{"formula": "VMnFe4", "sg": "P-6m2", "case": "+3% biaxial strain in the (0001) plane, other dimensions held", "xc": "DFT (PBEsol)", "remark": "doubtful", "average nearest-neighbor distance [Å]": 2.424, "minimum first-shell distance around V [Å]": 2.662, "longest V bond length in the first coordination shell [Å]": 2.876}
{"formula": "cubic perovskite RbMnF3", "case": "under uniaxial strain of +3% in the [110] direction, other dimensions fixed", "xc": "DFT-LDA", "average nearest-neighbor distance [Å]": 2.244, "minimum first-shell distance around Rb [Å]": 2.914, "longest Rb bond length in the first coordination shell [Å]": 3.001}
{"formula": "SnI2", "sg": "C2/m", "case": "on the lattice of CoI2", "xc": "rVV10", "average nearest-neighbor distance [Å]": 2.967, "average nearest-neighbor distance at the 6-coordinate Sn site [Å]": 2.981}
{"formula": "AuCuSn8", "sg": "C222, orthorhombic", "case": "-3.6% (100) biaxial strain, out-of-plane dimension fixed", "xc": "DFT (PBE)", "average nearest-neighbor distance [Å]": 2.767, "minimum first-shell distance around Cu [Å]": 2.725, "longest Cu bond length in the first coordination shell [Å]": 2.804}
{"formula": "Y4O4SeTe", "sg": "C2/m", "xc": "PBE+D3(BJ)", "remark": "doubtful", "average nearest-neighbor distance [Å]": 2.431, "unit-cell parameter c [Å]": 7.694}
{"formula": "In2AlAs3", "sg": "Cc, monoclinic", "case": "+2% (010) biaxial strain, out-of-plane dimension fixed", "xc": "DFT (PBEsol)", "average nearest-neighbor distance [Å]": 2.547, "minimum first-shell distance around As [Å]": 2.486, "longest As bond length in the first coordination shell [Å]": 2.690}
{"formula": "SnSb2Se2Te2", "case": "sheet, +0.8% uniaxial strain along a shortest lattice vector", "xc": "DFT (r2SCAN)", "average nearest-neighbor distance [Å]": 2.927, "thickness d from the bottommost to the topmost atom [Å]": 11.09, "minimum first-shell distance around Sb [Å]": 2.974, "longest Sb bond length in the first coordination shell [Å]": 3.024, "in-plane lateral strain [%]": -0.187}
{"formula": "CuAuSn", "sg": "I4/mmm", "case": "-4.5% biaxial strain in the (110) plane, other dimensions held", "xc": "DFT (PBE)", "average nearest-neighbor distance [Å]": 2.629, "minimum first-shell distance around Cu [Å]": 2.613, "longest Cu bond length in the first coordination shell [Å]": 2.948}
{"formula": "La2FeCoSi2", "sg": "P-4m2, tetragonal", "case": "-2.25% (001) biaxial strain, out-of-plane dimension fixed", "xc": "DFT (PBEsol)", "average nearest-neighbor distance [Å]": 2.505, "minimum first-shell distance around Fe [Å]": 2.264, "longest Fe bond length in the first coordination shell [Å]": 2.264}
{"formula": "Ge3Si3N8", "sg": "R3, rhombohedral", "case": "-2.4% (10-10) biaxial strain, out-of-plane dimension fixed", "xc": "DFT (PBEsol)", "average nearest-neighbor distance [Å]": 1.742, "minimum first-shell distance around Si [Å]": 1.709, "longest Si bond length in the first coordination shell [Å]": 1.768}
{"formula": "ScAg", "sg": "Pm-3m, cubic", "case": "cell parameters taken from LaAg", "xc": "DFT (r2SCAN)", "average nearest-neighbor distance [Å]": 3.305, "average nearest-neighbor distance at the 8-coordinate Sc site [Å]": 3.305}
{"formula": "VSnSe4", "case": "2D sheet, isotropic in-plane strain of +0.8%", "xc": "DFT (PBEsol)", "average nearest-neighbor distance [Å]": 2.526, "thickness d from the bottommost to the topmost atom [Å]": 3.093, "minimum first-shell distance around Se [Å]": 2.472, "longest Se bond length in the first coordination shell [Å]": 2.734}
{"formula": "ZrS2", "case": "2D sheet, uniaxial strain ε_xx = +0.75%, x ∥ shortest lattice vector", "xc": "DFT-LDA", "average nearest-neighbor distance [Å]": 2.526, "thickness d from the bottommost to the topmost atom [Å]": 2.870, "minimum first-shell distance around Zr [Å]": 2.526, "longest Zr bond length in the first coordination shell [Å]": 2.532, "in-plane lateral strain [%]": -0.144}
{"formula": "Cd4Zn2SSe5", "sg": "P3m1", "case": "-1.5% biaxial strain in the (0001) plane, other dimensions held", "xc": "DFT (r2SCAN)", "average nearest-neighbor distance [Å]": 2.507, "minimum first-shell distance around Zn [Å]": 2.433, "longest Zn bond length in the first coordination shell [Å]": 2.492}
{"formula": "SnSiO4", "sg": "Cmmm, orthorhombic", "case": "-4.5% (100) biaxial strain, out-of-plane dimension fixed", "xc": "DFT (PBEsol)", "average nearest-neighbor distance [Å]": 1.795, "minimum first-shell distance around O [Å]": 1.739, "longest O bond length in the first coordination shell [Å]": 2.195}
{"formula": "Ba2TiZrO6", "sg": "P4/mmm", "case": "+2% uniaxial strain along [100], other dimensions held", "xc": "DFT (r2SCAN)", "average nearest-neighbor distance [Å]": 2.196, "minimum first-shell distance around Ti [Å]": 1.998, "longest Ti bond length in the first coordination shell [Å]": 2.062}
{"formula": "AgInAsCl", "sg": "I2_12_12_1, orthorhombic", "case": "-1.5% (001) biaxial strain, out-of-plane dimension fixed", "xc": "DFT (PBEsol)", "average nearest-neighbor distance [Å]": 2.556, "minimum first-shell distance around Cl [Å]": 2.677, "longest Cl bond length in the first coordination shell [Å]": 2.739}
{"formula": "SnGeSSe3", "sg": "P3m1, trigonal", "case": "under uniaxial strain of +2% in the [1-100] direction, other dimensions fixed", "xc": "r2SCAN+D3(BJ)", "average nearest-neighbor distance [Å]": 2.595, "minimum first-shell distance around Sn [Å]": 2.580, "longest Sn bond length in the first coordination shell [Å]": 2.688}
{"formula": "KLiNb2O6", "sg": "R3m, rhombohedral", "case": "+1.6% (0001) biaxial strain, out-of-plane dimension fixed", "xc": "DFT (r2SCAN)", "average nearest-neighbor distance [Å]": 1.933, "minimum first-shell distance around O [Å]": 1.798, "longest O bond length in the first coordination shell [Å]": 1.842}
{"formula": "TiRuO4", "sg": "Cmmm, orthorhombic", "case": "applied [001]–[010] shear of +3.6%", "xc": "DFT (PBEsol)", "average nearest-neighbor distance [Å]": 1.949, "minimum first-shell distance around Ti [Å]": 1.956, "longest Ti bond length in the first coordination shell [Å]": 1.989}
{"formula": "CoNi4Si10", "sg": "I4/m, tetragonal", "case": "+2% (001) biaxial strain, out-of-plane dimension fixed", "xc": "DFT (r2SCAN)", "average nearest-neighbor distance [Å]": 2.336, "minimum first-shell distance around Co [Å]": 2.333, "longest Co bond length in the first coordination shell [Å]": 2.333}
{"formula": "Hf5ZrN6", "sg": "P-62m, hexagonal", "case": "under uniaxial strain of +2.25% in the [0001] direction, other dimensions fixed", "xc": "DFT (PBE)", "average nearest-neighbor distance [Å]": 2.289, "minimum first-shell distance around N [Å]": 2.284, "longest N bond length in the first coordination shell [Å]": 2.318}
{"formula": "Zn7S4Se3", "sg": "R3m, rhombohedral", "case": "+1.5% (0001) biaxial strain, out-of-plane dimension fixed", "xc": "DFT (PBEsol)", "average nearest-neighbor distance [Å]": 2.370, "minimum first-shell distance around Se [Å]": 2.429, "longest Se bond length in the first coordination shell [Å]": 2.462}
{"formula": "Ti2SiGe3", "sg": "C2", "case": "+1% uniaxial strain along [001], other dimensions held", "xc": "DFT (r2SCAN)", "average nearest-neighbor distance [Å]": 2.616, "minimum first-shell distance around Ge [Å]": 2.617, "longest Ge bond length in the first coordination shell [Å]": 2.882}
{"formula": "Co2PtNi2", "sg": "R3m, rhombohedral", "case": "+3.6% (11-20) biaxial strain, out-of-plane dimension fixed", "xc": "DFT (PBEsol)", "average nearest-neighbor distance [Å]": 2.508, "minimum first-shell distance around Ni [Å]": 2.516, "longest Ni bond length in the first coordination shell [Å]": 2.745}
{"formula": "Sr2CuO2I2", "case": "sheet, -1% biaxial strain in its plane", "xc": "DFT (PBE)", "average nearest-neighbor distance [Å]": 2.571, "thickness d from the bottommost to the topmost atom [Å]": 6.955, "minimum first-shell distance around I [Å]": 3.360, "longest I bond length in the first coordination shell [Å]": 3.478}
{"formula": "Nb2AsP", "sg": "Imm2, orthorhombic", "case": "under uniaxial strain of +1.5% in the [001] direction, other dimensions fixed", "xc": "DFT (PBEsol)", "average nearest-neighbor distance [Å]": 2.552, "minimum first-shell distance around As [Å]": 2.597, "longest As bond length in the first coordination shell [Å]": 2.619}
{"formula": "TlGaSSe", "case": "2D sheet", "xc": "DFT (PBEsol)", "average nearest-neighbor distance [Å]": 2.529, "thickness d from the bottommost to the topmost atom [Å]": 5.050, "lattice parameter along the a axis [Å]": 3.833, "average nearest-neighbor distance at the 4-coordinate Tl site [Å]": 2.574}
{"formula": "BaSrZr2O6", "sg": "P4/mmm", "case": "+5.4% shear strain between [100] and [001]", "xc": "DFT (r2SCAN)", "average nearest-neighbor distance [Å]": 2.251, "minimum first-shell distance around O [Å]": 2.089, "longest O bond length in the first coordination shell [Å]": 2.090}
{"formula": "awaruite (FeNi3)", "case": "under uniaxial strain of +1.5% in the [111] direction, other dimensions fixed", "xc": "DFT (PBEsol)", "average nearest-neighbor distance [Å]": 2.466, "minimum first-shell distance around Ni [Å]": 2.466, "longest Ni bond length in the first coordination shell [Å]": 2.491}
{"formula": "SnPbGe2", "sg": "R3m, rhombohedral", "case": "under uniaxial strain of +1% in the [0001] direction, other dimensions fixed", "xc": "DFT (PBE)", "average nearest-neighbor distance [Å]": 2.724, "minimum first-shell distance around Pb [Å]": 2.760, "longest Pb bond length in the first coordination shell [Å]": 2.795}
{"formula": "Al3As2Sb", "sg": "P3m1", "case": "on the lattice of Ga3As2Sb", "xc": "DFT (PBEsol)", "average nearest-neighbor distance [Å]": 2.481, "average nearest-neighbor distance at the 4-coordinate Al site [Å]": 2.522}